GGA-PBE gives the (11-20) facet of NaYbS2 (space group R-3m) (3.9 Å film) a mean distance to the nearest neighbour of 2.589 Å, a distance between the film's outermost nuclei of 2.201 Å and a shortest distance between two atoms of 2.526 Å.
GGA-PBEsol predicts that the (110) facet of chalcopyrite copper indium diselenide (space group I-42d) (8.2 Å film) has a mean distance to the nearest neighbour of 2.404 Å, a distance between the film's outermost nuclei of 6.654 Å and a shortest distance between two atoms of 2.308 Å.